First-principles data

With r2SCAN meta-GGA, we obtain for LaZnSn (space group P6_3/mmc) (r2SCAN-relaxed structure) a mean Fermi velocity of 4.21 ×10⁵ m/s.
Calculations on the aqueous cleavage of the Hf-O bond of Hf(OH)3-OTi(OH)3 (a cluster model of doped or mixed HfO2) by HF with H3O⁺ (3 further explicit waters, etchant at 1 mol/L, its parts already together, a path on which the metal first binds the new group) with LC-ωPBE-D3(BJ)/SMD//B3LYP-D4 (remark: this method missed its lab check; in ωB97M-V/SMD it lies below a neighboring minimum, so is no barrier from that side; includes the metal's uptake of water; the metal may hold too few waters; forms with a further bridge, which can be much lower, were left out) yield a Gibbs energy of the second transition state relative to the separated reactants (2 H transfers, 25 °C) of -91.4 kJ/mol.
With r2SCAN meta-GGA, we obtain for Ca,O-codoped wurtzite AlN with 4.17% of the cation sites occupied by Ca and 4.17% of the anion sites by O (stress-free, Al46Ca2N46O2 SQS supercell, one configuration, monodomain) (remark: not checked against measurements) a piezoelectric constant e33 of 1.55 C/m², a piezoelectric constant e31 of -0.60 C/m², a piezoelectric constant e15 of -0.32 C/m² and a piezoelectric constant e31,f of a clamped film of -1.08 C/m².
With HSE06 on r2SCAN geometries, we obtain for an O atom (bonded to 2 Ga; 3.73 Å from the defect) at an O vacancy holding one H (charge +1; as H on metal; the missing O was bonded to 2 In, 1 Ga and 1 Zn; nearest metals Ga at 1.9 Å, Zn at 2.5 Å, In at 2.7 Å, In at 3.1 Å and In at 3.6 Å) in a-InGaZnO (In:Ga:Zn = 3:2:1) (remark: such values missed their lab check; a learned potential made the glass) a quadrupole coupling C_Q of ¹⁷O of 5.66 MHz.
With a collision-limit estimate on PBE0-D3(BJ), we obtain for the gas-phase reaction [InH2(SMe)]2 → 2 InH2(SMe) (remark: not checked against measurements) a log10 of an upper bound on the high-pressure rate constant in s⁻¹ (200 °C) of 1.5, a log10 of an upper bound on the high-pressure rate constant in s⁻¹ (300 °C) of 4.6 and a log10 of an upper bound on the high-pressure rate constant in s⁻¹ (400 °C) of 6.7.
With transition-state theory on rev-vdW-DF2//r2SCAN+rVV10, we obtain for the reaction O-H* + HfCl4 → O-HfCl3* + HCl at a full inhibitor layer of (dimethylamino)trimethylsilane (bound by SiMe3(NMe2) + H* → SiC3H9* + C2H7N; 2.8 per nm²) on amorphous SiO2 with 4.1 OH per nm² (1.45 nm² cell, gas at 10 Pa) (remark: not checked against measurements; one patch of a glass that a learned potential made; the slab has a lower form; with estimated vibrations) a Arrhenius activation energy of the reaction from the adsorbed state (250 °C) of 1.25 eV, a log10 of the rate constant of the reaction from the adsorbed state in s⁻¹ (250 °C) of -0.5, a log10 of the reverse rate constant in s⁻¹ (250 °C) of 6.2 and a log10 of the reaction probability per collision (250 °C) of -14.3.
Calculations on MoO2I* → MoO2* + I* on the Si-terminated (10-11) surface of hexagonal MoSi2 with harmonic transition-state theory on rev-vdW-DF2 (remark: this method missed its lab check on barriers; the barrier may be too low, as DFT didn't follow the whole path) yield a log10 of the forward rate constant in s⁻¹ (200 °C) of 4.3, a log10 of the forward rate constant in s⁻¹ (300 °C) of 5.7 and a log10 of the forward rate constant in s⁻¹ (400 °C) of 6.7.
With ωB97M-V//ωB97X-D3(BJ), we obtain for the gas-phase dissociative electron attachment e⁻ + MeNHNH2 → NH2NHCH2⁻ (as loosely held pieces) + H (parent molecule: methylhydrazine) (remark: not checked against measurements) a thermochemical threshold energy at 0 K of 2.53 eV.
Calculations on O interstitial in amorphous Ga-Zn-O (Ga:Zn = 1:5) (at the position where it settles into a peroxide moiety at charge 0, one O threefold coordinated by Zn at 2.03, 2.04 and 2.06 Å, the other twofold at 1.93 and 2.10 Å) with HISS (remark: a learned potential made the glass; not checked against measurements, and a related check on crystals missed; one site in one model) yield a transition level below conduction band (0/-2) of 1.32 eV and a transition level above valence band (0/-2) of 2.18 eV.
With rev-vdW-DF2, we obtain for B occupying a single Si vacancy 1.4 Å below the MnP-type RhSi(011) surface with Si termination (lattice constants ordered b < a < c) (remark: this method missed its lab check on pure metals) a substitution energy (B taken from gaseous BH3 minus 3/2 H2, Si returned to solid Si) of 0.72 eV and a segregation energy (from the like site 4.2 Å deep, negative if this site is favored) of -0.06 eV.
Calculations on substitutional Si on the Hf sublattice paired with a single Hf vacancy in hafnium monosilicide (HfSi) (space group Pnma) with RPBE (remark: not checked against measurements) yield a binding energy (positive if they attract) (Hf vacancy and Si on Hf's site) of 0.04 eV.
Calculations on polar orthorhombic (Pca2_1) Hf0.5Zr0.5O2, Gd on 6.25% of cation sites, Ce on 3.12% of cation sites, compensating O vacancies on 1.56% of O sites (zero stress, single Zr15Hf14Gd2CeO63 SQS, homogeneous polarization switching via Pbcm, O ions crossing the cation planes) with r2SCAN+rVV10 (remark: 4f levels left out) yield a volume per cation site (at the transition state) of 33.58 Å³ and a computed band gap (at the transition state) of 2.0 eV.
Calculations on interstitial Au in Ti5Si3 (space group P63/mcm) with RPBE on r2SCAN geometries (remark: not checked against measurements; it pushes an atom of Si off its site) yield a solution energy (against bulk Au) of 1.23 eV.
With r2SCAN with HSE06 band edges, we obtain for Se at the Ge position in GeSi3 (space group P-4m2) (chemically ordered alloy) (remark: this method missed its lab check on levels) a zero phonon line (electron capture at charge +2) of 0.57 eV, a relaxation energy (electron capture at charge +2) of 0.06 eV and an emission width at 300 K (electron capture at charge +2) of 0.13 eV.
With r2SCAN meta-GGA, we obtain for W on Al's site in a stack of amorphous Al2O3 between W(110) electrodes with 6.2 more O per nm² (2.4 Å from the electrode's outer plane at interface 1, at a site bonded to 4 O, 8.8×10¹³ per cm²) (remark: one site in one model; includes another atom's leaving its site) a number of Bader electrons that the electrode gains from the defect of 0.43, a length of the W atom's shortest bond, to O of 1.88 Å and a Bader charge of the W atom of 1.95 e.
Calculations on substitutional O in diamond (carbon) (charge +1, spin 1/2, about C3v symmetry, nucleus: C with 4 C at 1.48 to 1.54 Å, 1.48 Å from the atom with the most spin, mean of 3 alike) with PBEsol on HSE06 geometries yield an isotropic ¹³C hyperfine coupling a of -19.9 MHz, an axial ¹³C hyperfine coupling b (A∥ = a + 2b) of 1.31 MHz and a net spin on the atom (in its Voronoi cell) of 0.006 electrons.
Calculations on P at the Ge position neighboring a missing Si atom in zinc blende SiGe (space group F-43m) (atomically ordered alloy, global-minimum geometry for each charge state q) with HSE06 hybrid DFT (remark: not checked against measurements) yield a relaxation volume (charge +1, Fermi level at the valence band top) of -13.7 Å³, a relaxation volume (charge +1, Fermi level at the conduction band bottom) of -16.5 Å³, a slope of the formation energy with tensile biaxial strain in the (001) plane (charge +1, Fermi level at the valence band top, minimum over orientations) of 89 meV/%, a slope of the formation energy with tensile biaxial strain in the (001) plane (charge +1, Fermi level at the valence band top, maximum over orientations) of 105 meV/%, a slope of the formation energy with tensile strain under uniaxial stress along [110] (charge +1, Fermi level at the valence band top, minimum over orientations) of -21 meV/% and a slope of the formation energy with tensile strain under uniaxial stress along [110] (charge +1, Fermi level at the valence band top, maximum over orientations) of 119 meV/%.
With DFT-LDA, we obtain for Pca21-phase HfO2 in which Zr fills adjacent cation planes normal to b in turn, on 75% of the cation sites (zero stress, Zr24Hf8O64 supercell, single domain, axis 1 ∥ long axis, axis 3 ∥ P (fluorite reference)) (remark: not checked against measurements) a piezoelectric constant d33 of -3.3 pm/V, a piezoelectric constant d31 of -0.9 pm/V, a piezoelectric constant d32 of -2.6 pm/V, a piezoelectric constant d15 of -1.9 pm/V, a piezoelectric constant d24 of 8.5 pm/V and a piezoelectric constant d33,f of a clamped film (along c) of -4.50 pm/V.
Calculations on a surface Ti atom (bonded to 5 O and Cl; 2.5 Å below the surface's top heavy atom; one of 7 alike) of chlorinated rutile TiO2(110), with 2.6 terminal Cl and 2.6 bridging Cl per nm² with r2SCAN+rVV10 yield a shortest bond length Ti-O of 1.82 Å, a longest bond length Ti-O of 2.00 Å and a bond length Ti-Cl of 2.40 Å.
Calculations on a loss peak (mostly the N-H stretch of weakly hydrogen-bonded NH bonded to two Si) in the infrared difference spectrum (after less before, reacting groups only, field normal to the surface, 20 cm-1 line width) of the step N-H* + SiH2I2 → N-SiH2I* + HI on β-Si3N4(0001) covered with NH2 (6.0 nm⁻²) and NH (6.0 nm⁻²) (1.5 nm² surface cell) with r2SCAN+rVV10 (remark: such values missed their lab check in r2SCAN+rVV10; the product may have lower forms) yield a harmonic wavenumber of 3395 cm-1.
Calculations on a free-standing (001) film of 8 cation layers cut from monoclinic (P21/c) Hf0.5Zr0.5O2 (Hf and Zr in alternate planes, with 2 H2O taken up on each face per 27 Å² cell) with HSE06 on r2SCAN+rVV10 geometries (remark: not checked against measurements; sensitive to the arrangement of H) yield a magnitude of the difference between its faces' vacuum levels of 0.31 eV and a change in ionisation energy from the bare film (from the bulk band edge, mean of both faces) of -1.35 eV.
Calculations on a missing Si atom neighboring F in an interstitial position in 4H-silicon carbide (4H polytype, charge -1, spin 1, on the hexagonal site of Si, about Cs symmetry, nucleus: Si with 4 C at 1.82 to 1.90 Å, 1.82 Å from the atom with the most spin, mean of 4 alike) with r2SCAN on HSE06 geometries yield a net spin on the atom (in its Voronoi cell) of 0.004 electrons.
Calculations on an isolated pair of neutral K and Xe atoms (lowest electronic state found, head-on collision, by centre-of-mass energy) with scalar-relativistic Hartree-Fock (remark: not checked against measurements) yield a distance of closest approach (at 1 eV) of 2.808 Å, a distance of closest approach (at 3 eV) of 2.420 Å, a distance of closest approach (at 10 eV) of 2.006 Å, a distance of closest approach (at 30 eV) of 1.618 Å, a distance of closest approach (at 100 eV) of 1.208 Å and a distance of closest approach (at 300 eV) of 0.887 Å.
With RPBE//rev-vdW-DF2, we obtain for the elementary step SiH3OC(CF3)(CHC(CF3)(O))* → SiH2OC(CF3)(CHC(CF3)(O))* + H* over the Rh(211) slab (remark: a much lower path may exist; it probably has a faster way to split; no saddle was found on the path; further bonds break past the saddle) an energy of the proposed path's top above the adsorbed reactant of 0.68 eV and an energy of the proposed path's top relative to the gas-phase reactant of 0.22 eV.